Computed values

Within DFT-r2SCAN, neutral Vac_La in lanthanum yttrium oxide (LaYO3) in Imma, orthorhombic (La-rich limit) (remark: Another defect let the crystal relax to a form that is 18 meV per atom lower, so the crystal is unstable at 0 K) is found to have a formation enthalpy of 10.80 eV.
Neutral Vac_S in Sc2Se2S in C2/m, monoclinic (S-rich limit) was studied in DFT-r2SCAN, where its formation enthalpy equals 3.59 eV.
Within r²SCAN+rVV10, neutral Vac_W in orthorhombic tungsten telluride (2a position, fractional coordinates 0, 0.59, 0.49, tungsten-rich environment) is found to have a formation enthalpy of 2.12 eV.
Neutral Vac_P in K4PdP2S8 in P-1, triclinic (P-rich limit) was studied in r²SCAN+rVV10 (remark: ends as S on P's site beside a vacancy of S), where its formation enthalpy equals 3.31 eV.